DFT results

am-InGaZnO4, Ga atom (bonded to 5 O; 3.65 Å from the defect) at an O vacancy (charge +2; the missing O was bonded to 1 In, 2 Ga and 1 Zn; nearest metals Ga at 2.3 Å, In at 2.4 Å, Ga at 2.5 Å, Ga at 2.8 Å and Zn at 2.9 Å)
functional: LAK on r2SCAN geometries
remark: such values missed their lab check; a learned potential made the glass
⁷¹Ga QCC (C_Q): -15.3 MHz

amorphous indium gallium oxide with an atomic In:Ga ratio of 1:1, Ga atom (bonded to 4 O; 3.94 Å from the defect) at an O vacancy (charge 0; the missing O was bonded to 2 In and 1 Ga; nearest metals In at 1.6 Å, In at 1.8 Å, Ga at 2.2 Å, Ga at 3.6 Å and Ga at 3.7 Å)
functional: HSE06 on r2SCAN geometries
remark: such values missed their lab check; a learned potential made the glass
⁷¹Ga QCC (C_Q): 7.1 MHz

amorphous oxide with a metal composition of In:Ga:Zn = 1:1:2, Ga atom (bonded to 4 O; 3.76 Å from the defect) at an O vacancy (charge 0; the missing O was bonded to 2 In and 2 Zn; nearest metals Zn at 1.7 Å, In at 1.7 Å, In at 2.3 Å, Zn at 3.0 Å and Ga at 3.5 Å)
functional: r2SCAN meta-GGA
remark: such values missed their lab check; a learned potential made the glass; the structure isn't a minimum in HSE06
⁷¹Ga QCC (C_Q): -11.5 MHz
asymmetry parameter η of the electric field gradient tensor: 0.26

amorphous In-Ga-Zn oxide (In:Ga:Zn = 2:1:2), Ga atom (bonded to 4 O; 3.39 Å from the defect) at an O vacancy (charge +2; the missing O was bonded to 1 In, 1 Ga and 1 Zn; nearest metals Zn at 2.3 Å, Ga at 2.7 Å, In at 3.0 Å, In at 3.1 Å and Ga at 3.4 Å)
functional: r2SCAN meta-GGA
remark: such values missed their lab check; a learned potential made the glass
⁷¹Ga QCC (C_Q): 18.4 MHz
asymmetry parameter η of the electric field gradient tensor: 0.34

amorphous oxide with a metal composition of In:Ga:Zn = 1:4:1, Ga atom (bonded to 5 O; 2.73 Å from the defect) at interstitial H (charge +1; as a hydroxyl; nearest metals Ga at 2.5 Å, Ga at 2.5 Å, Ga at 2.7 Å, Ga at 2.7 Å and Ga at 2.8 Å)
functional: HSE06 on r2SCAN geometries
remark: such values missed their lab check; a learned potential made the glass
⁷¹Ga QCC (C_Q): 12.2 MHz

amorphous In-Ga-Zn oxide (In:Ga:Zn = 2:1:1), Ga atom (bonded to 4 O; to 5 O without the defect; 2.36 Å from the defect) at an O vacancy holding one H (charge +1; as H on metal; the missing O was bonded to 2 Ga and 1 Zn; nearest metals Ga at 1.9 Å, Zn at 1.9 Å, Ga at 2.4 Å, Ga at 2.4 Å and Ga at 3.4 Å)
functional: HSE06 on r2SCAN geometries
remark: such values missed their lab check; a learned potential made the glass
⁷¹Ga QCC (C_Q): 24.4 MHz

am-Ga2O3, Ga atom (bonded to 4 O; to 5 O without the defect; 3.68 Å from the defect) at interstitial H (charge -1; as a hydroxyl; nearest metals Ga at 2.0 Å, Ga at 2.5 Å, Ga at 2.5 Å, Ga at 3.1 Å and Ga at 3.7 Å)
functional: HSE06 on r2SCAN geometries
remark: such values missed their lab check; a learned potential made the glass; metals trap two of the electrons, and in HSE06 such forms are almost never as stable as charge +1
⁷¹Ga QCC (C_Q): 19.6 MHz

amorphous oxide with a metal composition of In:Ga:Zn = 3:1:2, Ga atom (bonded to 4 O; 2.95 Å from the defect) at interstitial H (charge -1; as a hydroxyl; nearest metals Zn at 2.5 Å, Ga at 2.9 Å, In at 2.9 Å, Ga at 2.9 Å and In at 3.0 Å)
functional: HSE06 on r2SCAN geometries
remark: such values missed their lab check; a learned potential made the glass; it may ionize in a larger cell; metals trap two of the electrons, and in HSE06 such forms are almost never as stable as charge +1
⁷¹Ga QCC (C_Q): 12.6 MHz

amorphous indium gallium oxide with an atomic In:Ga ratio of 3:1, Ga atom (bonded to 4 O at 1.78 to 1.88 Å), defect-free, quenched sample 4
functional: r2SCAN meta-GGA
remark: such values missed their lab check; a learned potential made the glass
⁷¹Ga QCC (C_Q): 27.9 MHz
asymmetry parameter η of the electric field gradient tensor: 0.66

amorphous In-Ga-Zn oxide (In:Ga:Zn = 1:2:1), Ga atom (bonded to 4 O; 3.65 Å from the defect) at an O vacancy (charge +2; the missing O was bonded to 1 In, 2 Ga and 1 Zn; nearest metals Ga at 2.4 Å, Zn at 2.5 Å, In at 2.5 Å, Ga at 2.8 Å and Ga at 3.6 Å)
functional: r2SCAN meta-GGA
remark: such values missed their lab check; a learned potential made the glass
⁷¹Ga QCC (C_Q): 19.9 MHz
asymmetry parameter η of the electric field gradient tensor: 0.49

amorphous oxide with a metal composition of In:Ga:Zn = 3:1:1, Ga atom (bonded to 5 O; 3.78 Å from the defect) at an O vacancy holding one H (charge -1; as H on metal; the missing O was bonded to 3 In; nearest metals In at 1.8 Å, In at 2.0 Å, In at 2.5 Å, Zn at 2.6 Å and In at 3.6 Å)
functional: LAK on r2SCAN geometries
remark: such values missed their lab check; a learned potential made the glass; metals trap two of the electrons, and in HSE06 such forms are almost never as stable as charge +1
⁷¹Ga QCC (C_Q): 15.1 MHz

amorphous gallium zinc oxide with an atomic Ga:Zn ratio of 5:1, Ga atom (bonded to 5 O; to 4 O without the defect; 3.61 Å from the defect) at an O vacancy (charge +2; the missing O was bonded to 4 Ga; nearest metals Ga at 1.9 Å, Ga at 2.1 Å, Ga at 2.2 Å, Ga at 2.4 Å and Ga at 3.6 Å)
functional: LAK on r2SCAN geometries
remark: such values missed their lab check; a learned potential made the glass; the sign means little, as η is near 1
⁷¹Ga QCC (C_Q): -15.4 MHz

amorphous oxide with a metal composition of In:Ga:Zn = 2:1:3, Ga atom (with a share of the trapped electrons; neighbours O at 1.83, 1.89 and 1.95 Å; nearest metal In at 2.63 Å; 2.14 Å from the defect) at an O vacancy holding one H (charge -1; as H on metal; the missing O was bonded to 2 In, 1 Ga and 1 Zn; nearest metals In at 2.1 Å, Zn at 2.1 Å, Ga at 2.1 Å, In at 2.2 Å and Zn at 3.3 Å)
functional: LAK on r2SCAN geometries
remark: such values missed their lab check; a learned potential made the glass; metals trap two of the electrons, and in HSE06 such forms are almost never as stable as charge +1; includes a lasting rearrangement of the glass; the sign means little, as η is near 1
⁷¹Ga QCC (C_Q): 20.3 MHz
asymmetry parameter η of the electric field gradient tensor: 0.95

amorphous oxide with a metal composition of In:Ga:Zn = 2:3:1, Ga atom (bonded to 5 O; 3.50 Å from the defect) (the higher in coupling of 2 such) at an O vacancy (charge 0; the missing O was bonded to 1 In and 2 Ga; nearest metals Ga at 1.5 Å, Ga at 1.5 Å, In at 2.3 Å, Ga at 2.7 Å and Ga at 3.5 Å)
functional: LAK on r2SCAN geometries
remark: such values missed their lab check; a learned potential made the glass
⁷¹Ga QCC (C_Q): -11.2 MHz

amorphous In-Ga oxide (In:Ga = 1:2), Ga atom (bonded to 4 O; 2.93 Å from the defect) at interstitial H (charge -1; as a hydroxyl; nearest metals In at 2.6 Å, In at 2.8 Å, Ga at 2.9 Å, Ga at 3.0 Å and Ga at 3.4 Å)
functional: r2SCAN meta-GGA
remark: such values missed their lab check; a learned potential made the glass; metals trap two of the electrons, and in HSE06 such forms are almost never as stable as charge +1
⁷¹Ga QCC (C_Q): 15.3 MHz
asymmetry parameter η of the electric field gradient tensor: 0.45

amorphous gallium zinc oxide with an atomic Ga:Zn ratio of 1:1, Ga atom (bonded to 4 O; 2.55 Å from the defect) at interstitial H (charge -1; as a hydroxyl; nearest metals Zn at 2.5 Å, Ga at 2.6 Å, Zn at 2.6 Å, Zn at 2.6 Å and Zn at 2.6 Å)
functional: HSE06 on r2SCAN geometries
remark: such values missed their lab check; a learned potential made the glass; it may ionize in a larger cell; metals trap two of the electrons, and in HSE06 such forms are almost never as stable as charge +1; includes a lasting rearrangement of the glass
⁷¹Ga QCC (C_Q): -16.2 MHz

amorphous oxide with a metal composition of In:Ga:Zn = 2:2:1, Ga atom (bonded to 4 O at 1.81 to 1.87 Å) (the higher in coupling of 2 such), defect-free, quenched sample 3
functional: LAK on r2SCAN geometries
remark: such values missed their lab check; a learned potential made the glass
⁷¹Ga QCC (C_Q): -13.7 MHz

amorphous In-Ga-Zn oxide (In:Ga:Zn = 4:2:3), Ga atom (bonded to 4 O; to 5 O without the defect; 2.92 Å from the defect) at an O vacancy (charge +2; the missing O was bonded to 3 In and 1 Ga; nearest metals In at 2.0 Å, In at 2.4 Å, In at 2.7 Å, Ga at 2.9 Å and In at 3.2 Å)
functional: LAK on r2SCAN geometries
remark: such values missed their lab check; a learned potential made the glass; the sign means little, as η is near 1
⁷¹Ga QCC (C_Q): -14.3 MHz

amorphous Ga-Zn oxide (Ga:Zn = 2:1), Ga atom (bonded to 4 O; 3.53 Å from the defect) at an O vacancy holding two H (charge +2; as one H on metal and a hydroxyl; the missing O was bonded to 3 Ga; nearest metals Ga at 1.6 Å, Ga at 2.0 Å, Ga at 2.3 Å, Zn at 3.1 Å and Ga at 3.2 Å)
functional: LAK on r2SCAN geometries
remark: such values missed their lab check; a learned potential made the glass
⁷¹Ga QCC (C_Q): 22.9 MHz

amorphous Ga-Zn oxide (Ga:Zn = 1:5), Ga atom (bonded to 5 O at 1.87 to 2.08 Å), defect-free, quenched sample 1
functional: LAK on r2SCAN geometries
remark: such values missed their lab check; a learned potential made the glass
⁷¹Ga QCC (C_Q): 9.0 MHz

amorphous indium gallium oxide with an atomic In:Ga ratio of 2:1, Ga atom (bonded to 4 O; 2.57 Å from the defect) at an O vacancy (charge 0; the missing O was bonded to 2 In and 1 Ga; nearest metals In at 1.7 Å, In at 1.7 Å, Ga at 2.6 Å, Ga at 3.1 Å and Ga at 3.3 Å)
functional: HSE06 on r2SCAN geometries
remark: such values missed their lab check; a learned potential made the glass; it may ionize in a larger cell
⁷¹Ga QCC (C_Q): -17.3 MHz

amorphous oxide with a metal composition of In:Ga:Zn = 10:1:1, Ga atom (bonded to 4 O at 1.79 to 1.87 Å), defect-free, quenched sample 2
functional: r2SCAN with semicore states
remark: such values missed their lab check; a learned potential made the glass
⁷¹Ga QCC (C_Q): -16.0 MHz

amorphous In-Ga-Zn oxide (In:Ga:Zn = 5:1:3), Ga atom (bonded to 4 O; 3.43 Å from the defect) at interstitial H (charge -1; as H on metal; nearest metals In at 2.0 Å, In at 2.1 Å, In at 2.3 Å, Zn at 2.8 Å and Ga at 3.4 Å)
functional: HSE06 on r2SCAN geometries
remark: such values missed their lab check; a learned potential made the glass; usually not the lowest form at this charge; the sign means little, as η is near 1
⁷¹Ga QCC (C_Q): 11.0 MHz

amorphous oxide with a metal composition of In:Ga:Zn = 4:1:1, Ga atom (bonded to 4 O; 3.93 Å from the defect) at an O vacancy (charge +2; the missing O was bonded to 2 In, 1 Ga and 1 Zn; nearest metals Ga at 2.3 Å, In at 2.3 Å, In at 2.5 Å, Zn at 2.7 Å and In at 3.6 Å)
functional: LAK on r2SCAN geometries
remark: such values missed their lab check; a learned potential made the glass; includes a lasting rearrangement of the glass
⁷¹Ga QCC (C_Q): 27.3 MHz

amorphous In-Ga oxide (In:Ga = 1:5), Ga atom (bonded to 5 O; 3.31 Å from the defect) at interstitial H (charge -1; as a hydroxyl; nearest metals Ga at 2.6 Å, Ga at 2.6 Å, Ga at 2.7 Å, Ga at 2.8 Å and Ga at 2.8 Å)
functional: r2SCAN meta-GGA
remark: such values missed their lab check; a learned potential made the glass; metals trap two of the electrons, and in HSE06 such forms are almost never as stable as charge +1; includes a lasting rearrangement of the glass; the sign means little, as η is near 1
⁷¹Ga QCC (C_Q): 12.9 MHz
asymmetry parameter η of the electric field gradient tensor: 0.92